Calculated properties

Calculations on Ba on Sb's site in orthorhombic Sb2Se3 [Pnma] (on the 4c site with 6 Se neighbours at a mean 2.95 Å) with r2SCAN+rVV10 yield a r_min(Ba–Se), charge state q = +1 of 3.13 angstrom, a distance of the Ba atom from the lattice site, charge +1 of 0.73 angstrom, a r_min(Ba–Se), charge state q = -1 of 3.15 angstrom and a distance of the Ba atom from the lattice site, charge -1 of 0.49 angstrom.